DFT results

| crystal | symmetry | theory | result |
|---|---|---|---|
| Na2Mn(SO4)2 | C2/c, #15 | r2SCAN+U | Mn 3d PDOS per atom integrated over occupied states 5.1; band center ε_3d − E_VBM of occupied Mn states -1.91 eV; S 3p PDOS per atom integrated over occupied states 1.2; band center ε_3p − E_VBM of occupied S states -6.99 eV; O 2p PDOS per atom integrated over occupied states 5.0; band center ε_2p − E_VBM of occupied O states -3.71 eV |
| CaAgSn | P-6m2 | r2SCAN meta-GGA | Ag 4d PDOS per atom integrated over occupied states 9.8; occupied Ag 4d band center relative to the Fermi level -4.78 eV; Sn 5s PDOS per atom integrated over occupied states 1.6; occupied Sn 5s band center relative to the Fermi level -7.21 eV; Sn 5p PDOS per atom integrated over occupied states 3.7; occupied Sn 5p band center relative to the Fermi level -1.87 eV |
| Sc5Zn4Al | P4/mmm, #123 | r2SCAN meta-GGA | Sc 3d PDOS per atom integrated over occupied states 2.1; occupied Sc 3d band center relative to the Fermi level -1.61 eV; Zn 3d PDOS per atom integrated over occupied states 9.9; occupied Zn 3d band center relative to the Fermi level -7.26 eV; Al 3p PDOS per atom integrated over occupied states 2.6; occupied Al 3p band center relative to the Fermi level -2.45 eV |
| RaCoIO6 | P312 | r2SCAN meta-GGA | Co 3d PDOS per atom integrated over occupied states 7.2; band center ε_3d − E_VBM of occupied Co states -1.46 eV; I 5p PDOS per atom integrated over occupied states 1.5; band center ε_5p − E_VBM of occupied I states -7.04 eV; O 2p PDOS per atom integrated over occupied states 5.0; band center ε_2p − E_VBM of occupied O states -3.51 eV |
| Nb2Ga3Al4 | C2/m, #12 | r2SCAN meta-GGA | Nb 4d PDOS per atom integrated over occupied states 4.7; occupied Nb 4d band center relative to the Fermi level -2.23 eV; Ga 4s PDOS per atom integrated over occupied states 1.0; occupied Ga 4s band center relative to the Fermi level -6.64 eV; Ga 4p PDOS per atom integrated over occupied states 2.0; occupied Ga 4p band center relative to the Fermi level -4.08 eV |
| Y3RhPt2InGe2 | Amm2, #38 | r2SCAN meta-GGA | In 5s PDOS per atom integrated over occupied states 1.1; occupied In 5s band center relative to the Fermi level -5.99 eV; In 5p PDOS per atom integrated over occupied states 2.2; occupied In 5p band center relative to the Fermi level -2.59 eV; Ge 4s PDOS per atom integrated over occupied states 1.4; occupied Ge 4s band center relative to the Fermi level -8.84 eV |
| ScSnTe3 | P21/m, #11 | r2SCAN+rVV10 | Sc 3d PDOS per atom integrated over occupied states 1.7; occupied Sc 3d band center relative to the Fermi level -2.01 eV; Sn 5s PDOS per atom integrated over occupied states 1.7; occupied Sn 5s band center relative to the Fermi level -6.46 eV; Sn 5p PDOS per atom integrated over occupied states 2.1; Te 5s PDOS per atom integrated over occupied states 1.8 |
| ScRuRhIn | Pmmm, #47 | r2SCAN meta-GGA | Sc 3d PDOS per atom integrated over occupied states 1.7; occupied Sc 3d band center relative to the Fermi level -2.24 eV; Ru 4d PDOS per atom integrated over occupied states 7.6; occupied Ru 4d band center relative to the Fermi level -1.64 eV; Rh 4d PDOS per atom integrated over occupied states 8.5; occupied Rh 4d band center relative to the Fermi level -2.26 eV |
| ScHfIn6 | P4/mmm, #123 | r2SCAN meta-GGA | Sc 3d PDOS per atom integrated over occupied states 2.0; occupied Sc 3d band center relative to the Fermi level -1.92 eV; Hf 5d PDOS per atom integrated over occupied states 3.2; occupied Hf 5d band center relative to the Fermi level -2.38 eV; In 5s PDOS per atom integrated over occupied states 1.1; occupied In 5s band center relative to the Fermi level -5.90 eV |
| La2Rh4Sb3Te | P-4m2 | r2SCAN meta-GGA | Sb 5s PDOS per atom integrated over occupied states 1.5; occupied Sb 5s band center relative to the Fermi level -10.17 eV; Sb 5p PDOS per atom integrated over occupied states 3.3; occupied Sb 5p band center relative to the Fermi level -3.74 eV; Te 5s PDOS per atom integrated over occupied states 1.7; occupied Te 5s band center relative to the Fermi level -12.90 eV |
| C14H16N14Zn | C2/m, #12 | r2SCAN+rVV10 | Zn 3d PDOS per atom integrated over occupied states 10; band center ε_3d − E_VBM of occupied Zn states -4.55 eV; C 2p PDOS per atom integrated over occupied states 2.7; band center ε_2p − E_VBM of occupied C states -5.67 eV; N 2p PDOS per atom integrated over occupied states 3.3; band center ε_2p − E_VBM of occupied N states -4.72 eV |
| Zr2Zn3Sn | Fmmm | r2SCAN meta-GGA | Sn 5p PDOS per atom integrated over occupied states 3.5; occupied Sn 5p band center relative to the Fermi level -3.40 eV |
| CaSc3Zn4 | P4/mmm, #123 | r2SCAN meta-GGA | Sc 3d PDOS per atom integrated over occupied states 2.2; occupied Sc 3d band center relative to the Fermi level -1.50 eV; Zn 3d PDOS per atom integrated over occupied states 9.9; occupied Zn 3d band center relative to the Fermi level -7.24 eV |
| Ge(SO4)2·2H2O | P21/c, #14 | r2SCAN+rVV10 | Ge 4s PDOS per atom integrated over occupied states 0.6; band center ε_4s − E_VBM of occupied Ge states -10.10 eV; Ge 4p PDOS per atom integrated over occupied states 1.1; band center ε_4p − E_VBM of occupied Ge states -7.03 eV; H 1s PDOS per atom integrated over occupied states 0.4; band center ε_1s − E_VBM of occupied H states -7.52 eV |
| MgPd2Cu2 | C2/m, #12 | r2SCAN meta-GGA | Pd 4d PDOS per atom integrated over occupied states 9.6; occupied Pd 4d band center relative to the Fermi level -2.98 eV; Cu 3d PDOS per atom integrated over occupied states 9.8; occupied Cu 3d band center relative to the Fermi level -2.61 eV |
| Mg2Zn2In3 | Cmmm, #65 | r2SCAN meta-GGA | Zn 3d PDOS per atom integrated over occupied states 10; occupied Zn 3d band center relative to the Fermi level -7.84 eV; In 5s PDOS per atom integrated over occupied states 1.3; occupied In 5s band center relative to the Fermi level -5.18 eV; In 5p PDOS per atom integrated over occupied states 2.3; occupied In 5p band center relative to the Fermi level -3.48 eV |
| CmO(OH) | P21/m, #11 | r2SCAN meta-GGA | occupation number n_6d per Cm atom 1.2; centre of the filled Cm 6d band with respect to the valence band maximum -3.08 eV; occupation number n_5f per Cm atom 7.1; centre of the filled Cm 5f band with respect to the valence band maximum -0.78 eV; O 2p PDOS per atom integrated over occupied states 4.9; band center ε_2p − E_VBM of occupied O states -2.99 eV |
| Sm5Rh4 | Pnma | r2SCAN meta-GGA | Sm 5d PDOS per atom integrated over occupied states 2.0; occupied Sm 5d band center relative to the Fermi level -2.27 eV; Rh 4d PDOS per atom integrated over occupied states 8.4; occupied Rh 4d band center relative to the Fermi level -2.33 eV |
| Ti5Ga2Te2 | Cmce, #64 | r2SCAN meta-GGA | Ti 3d PDOS per atom integrated over occupied states 3.0; occupied Ti 3d band center relative to the Fermi level -1.64 eV; Ga 4s PDOS per atom integrated over occupied states 1.2; occupied Ga 4s band center relative to the Fermi level -7.01 eV; Ga 4p PDOS per atom integrated over occupied states 2.6; occupied Ga 4p band center relative to the Fermi level -2.69 eV |
| BaPdScTe3 | P21/m | r2SCAN+rVV10 | Ba 5p PDOS per atom integrated over occupied states 6.0; occupied Ba 5p band center relative to the Fermi level -13.53 eV; Pd 4d PDOS per atom integrated over occupied states 9.4; occupied Pd 4d band center relative to the Fermi level -2.60 eV; Sc 3d PDOS per atom integrated over occupied states 1.7; occupied Sc 3d band center relative to the Fermi level -2.31 eV |
| CaGaSi | P63/mmc, #194 | r2SCAN meta-GGA | Ga 4s PDOS per atom integrated over occupied states 1.1; occupied Ga 4s band center relative to the Fermi level -7.69 eV; Ga 4p PDOS per atom integrated over occupied states 2.6; occupied Ga 4p band center relative to the Fermi level -3.60 eV; Si 3p PDOS per atom integrated over occupied states 3.3; occupied Si 3p band center relative to the Fermi level -3.27 eV |
| C12H14Cl2N2Zn | C2/c, #15 | r2SCAN+rVV10 | C 2p PDOS per atom integrated over occupied states 2.9; band center ε_2p − E_VBM of occupied C states -4.42 eV; Cl 3p PDOS per atom integrated over occupied states 5.7; band center ε_3p − E_VBM of occupied Cl states -1.92 eV |
| Ba2AgTaO6 | Fm-3m | r2SCAN meta-GGA | Ag 4d PDOS per atom integrated over occupied states 9.1; band center ε_4d − E_VBM of occupied Ag states -4.05 eV; Ba 5p PDOS per atom integrated over occupied states 5.9; band center ε_5p − E_VBM of occupied Ba states -10.80 eV; Ta 5d PDOS per atom integrated over occupied states 2.5; band center ε_5d − E_VBM of occupied Ta states -3.73 eV |
| YCuO3 | Pnma, #62 | r2SCAN meta-GGA | Y 4d PDOS per atom integrated over occupied states 1.1; band center ε_4d − E_VBM of occupied Y states -2.93 eV; Cu 3d PDOS per atom integrated over occupied states 9.0; band center ε_3d − E_VBM of occupied Cu states -2.97 eV; O 2p PDOS per atom integrated over occupied states 4.9; band center ε_2p − E_VBM of occupied O states -2.48 eV |